First-principles data

DFT-PBEsol predicts that CrFe₃Co₈ in No. 8 (remark: doubtful) has a calculated density of 9.139 g cm⁻³, an avg. NN distance rNN of 2.438 Å, a lattice parameter a of 4.935 Å, a cell parameter along the b axis of 7.978 Å, a unit-cell edge length c of 6.496 Å and a β angle of the conventional unit cell of 101.0 deg.
DFT-PBEsol predicts that Pb2ScBiO6 in R-3 has a calculated density of 9.044 g cm⁻³, an avg. NN distance rNN of 2.185 Å, a lattice parameter a of 5.854 Å, a unit-cell edge length c of 14.19 Å and a mean separation ⟨d⟩ between lead and its 3 closest neighbors of 2.534 Å.
Measurements on K0.5Na0.5NbO3 (alloy, monoclinic perovskite) find a density of 4.54 g/cm³ (ceramic, X-ray density, X-ray diffraction). DFT-HSE06 gives ordered K₀.₅Na₀.₅NbO₃ in No. 123 a calculated density of 4.615 g cm⁻³, an avg. NN distance rNN of 2.140 Å, a mean separation ⟨d⟩ between potassium and its 12 closest neighbors of 2.805 Å and a mean separation ⟨d⟩ between sodium and its 12 closest neighbors of 2.788 Å.
DFT-r2SCAN predicts that ordered Cd₀.₂₅Hg₀.₇₅S₀.₂₅Se₀.₇₅ in No. 38 has a calculated density of 7.138 g cm⁻³, an avg. NN distance rNN of 2.622 Å, a lattice parameter a of 4.322 Å, a cell parameter along the b axis of 8.654 Å, a unit-cell edge length c of 12.23 Å and a mean separation ⟨d⟩ between cadmium and its 4 closest neighbors of 2.628 Å.
DFT-r2SCAN predicts that LaPdGa2Al4 in P4/mmm has a calculated density of 5.418 g cm⁻³, an avg. NN distance rNN of 2.614 Å and a mean separation ⟨d⟩ between palladium and its 8 closest neighbors of 2.555 Å.
DFT-HSE06 gives Sr3Sn2GeF18 in Immm a calculated density of 3.112 g cm⁻³, an avg. NN distance rNN of 1.973 Å, a lattice parameter a of 6.115 Å, a cell parameter along the b axis of 8.679 Å, a unit-cell edge length c of 18.40 Å and a mean separation ⟨d⟩ between tin and its 6 closest neighbors of 1.969 Å.
DFT-r2SCAN predicts that ZnPbAsSb in No. 24 has a calculated density of 6.548 g cm⁻³, an avg. NN distance rNN of 2.591 Å, a lattice parameter a of 6.164 Å, a cell parameter along the b axis of 6.165 Å, a unit-cell edge length c of 12.53 Å and a mean separation ⟨d⟩ between lead and its 4 closest neighbors of 2.828 Å.
DFT-r2SCAN gives ordered HfZr₅Al₀.₅Ga₀.₅Sb₂ in No. 44 a calculated density of 7.770 g cm⁻³, an avg. NN distance rNN of 2.863 Å, a lattice parameter a of 7.914 Å, a cell parameter along the b axis of 13.17 Å, a unit-cell edge length c of 7.597 Å and a mean separation ⟨d⟩ between gallium and its 6 closest neighbors of 2.695 Å.
DFT-r2SCAN gives Cs₄Ac₃YTe₈ in No. 12 a calculated density of 5.366 g cm⁻³, an avg. NN distance rNN of 3.416 Å, a lattice parameter a of 36.81 Å, a cell parameter along the b axis of 4.810 Å, a unit-cell edge length c of 8.335 Å and a β angle of the conventional unit cell of 103.1 deg.
DFT-PBEsol gives Zn4In2AsPN8 in Pm a calculated density of 6.190 g cm⁻³, an avg. NN distance rNN of 1.857 Å, a lattice parameter a of 5.280 Å, a cell parameter along the b axis of 6.470 Å, a unit-cell edge length c of 5.569 Å and a β angle of the conventional unit cell of 90.16 deg.
DFT-r2SCAN predicts that Ca₃SnO in No. 123 has a calculated density of 3.763 g cm⁻³, an avg. NN distance rNN of 2.613 Å, a lattice parameter a of 4.826 Å, a unit-cell edge length c of 4.831 Å and a mean separation ⟨d⟩ between tin and its 12 closest neighbors of 3.414 Å.
DFT-r2SCAN predicts that Sc₁₂SbAsSe₁₀ in No. 12 has a calculated density of 5.050 g cm⁻³, an avg. NN distance rNN of 2.706 Å, a lattice parameter a of 12.92 Å, a cell parameter along the b axis of 11.69 Å, a unit-cell edge length c of 6.752 Å and a β angle of the conventional unit cell of 100.2 deg.
DFT-r2SCAN predicts that Y2Mn2ReNiSi4 in I-4 has a calculated density of 6.571 g cm⁻³, an avg. NN distance rNN of 2.527 Å, a lattice parameter a of 5.622 Å, a unit-cell edge length c of 20.63 Å, a mean separation ⟨d⟩ between manganese and its 4 closest neighbors of 2.431 Å and a mean separation ⟨d⟩ between rhenium and its 4 closest neighbors of 2.387 Å.
DFT-r2SCAN gives Hf₂BiSb₅ in No. 8 a calculated density of 9.592 g cm⁻³, an avg. NN distance rNN of 2.935 Å, a lattice parameter a of 10.47 Å, a cell parameter along the b axis of 4.001 Å, a unit-cell edge length c of 9.711 Å and a β angle of the conventional unit cell of 90.97 deg.
DFT-PBEsol gives Al₂GaB₃N₆ in No. 157 a calculated density of 3.996 g cm⁻³, an avg. NN distance rNN of 1.645 Å, a lattice parameter a of 4.945 Å, a unit-cell edge length c of 4.713 Å, a mean separation ⟨d⟩ between aluminum and its 4 closest neighbors of 1.824 Å and a mean separation ⟨d⟩ between gallium and its 4 closest neighbors of 1.873 Å.
DFT-r2SCAN gives CsKCuBrCl₆ in No. 119 a calculated density of 2.953 g cm⁻³, an avg. NN distance rNN of 2.563 Å, a lattice parameter a of 7.511 Å, a unit-cell edge length c of 10.53 Å, a mean separation ⟨d⟩ between cesium and its 12 closest neighbors of 3.767 Å and a mean separation ⟨d⟩ between potassium and its 12 closest neighbors of 3.767 Å.
DFT-PBEsol predicts that La₃Li₃Bi₃Sb in No. 9 has a calculated density of 7.795 g cm⁻³, an avg. NN distance rNN of 2.854 Å, a lattice parameter a of 10.04 Å, a cell parameter along the b axis of 14.21 Å, a unit-cell edge length c of 8.682 Å and a β angle of the conventional unit cell of 125.3 deg.
DFT-r2SCAN predicts that SrMg₂Zn₂O₅ in No. 12 has a calculated density of 5.082 g cm⁻³, an avg. NN distance rNN of 2.110 Å, a lattice parameter a of 9.995 Å, a cell parameter along the b axis of 3.080 Å, a unit-cell edge length c of 8.137 Å and a β angle of the conventional unit cell of 115.1 deg.
DFT-r2SCAN predicts that NbPdGe in No. 62 has a calculated density of 9.488 g cm⁻³, an avg. NN distance rNN of 2.544 Å, a lattice parameter a of 6.563 Å, a cell parameter along the b axis of 3.800 Å, a unit-cell edge length c of 7.635 Å and a mean separation ⟨d⟩ between germanium and its 9 closest neighbors of 2.641 Å.
DFT-r2SCAN predicts that In₅GeSe₂S₂ in No. 12 has a calculated density of 6.157 g cm⁻³, an avg. NN distance rNN of 2.787 Å, a lattice parameter a of 12.80 Å, a cell parameter along the b axis of 5.696 Å, a unit-cell edge length c of 9.069 Å and a β angle of the conventional unit cell of 134.9 deg.
DFT-r2SCAN predicts that BaNiPdP₄ in No. 119 has a calculated density of 5.412 g cm⁻³, an avg. NN distance rNN of 2.399 Å, a mean separation ⟨d⟩ between palladium and its 4 closest neighbors of 2.346 Å and a mean separation ⟨d⟩ between nickel and its 4 closest neighbors of 2.240 Å.
DFT-HSE06 predicts that CsRb₂Ag₃As₂ in No. 166 has a calculated density of 5.058 g cm⁻³, an avg. NN distance rNN of 2.981 Å, a lattice parameter a of 6.335 Å, a unit-cell edge length c of 22.02 Å, a mean separation ⟨d⟩ between cesium and its 14 closest neighbors of 4.065 Å and a mean separation ⟨d⟩ between rubidium and its 14 closest neighbors of 3.798 Å.
DFT-r2SCAN gives ordered Cd₀.₁Hg₀.₁Zn₀.₈S₀.₂Te₀.₈ in No. 8 a calculated density of 5.704 g cm⁻³, an avg. NN distance rNN of 2.575 Å, a lattice parameter a of 35.26 Å, a cell parameter along the b axis of 4.290 Å, a unit-cell edge length c of 7.414 Å and a β angle of the conventional unit cell of 94.11 deg.
rVV10 gives ZnHg2S3 in P1 a calculated density of 6.763 g cm⁻³, an avg. NN distance rNN of 2.376 Å, a lattice parameter a of 4.220 Å, a cell parameter along the b axis of 6.966 Å, a unit-cell edge length c of 10.06 Å and a mean separation ⟨d⟩ between mercury and its 2 closest neighbors of 2.454 Å.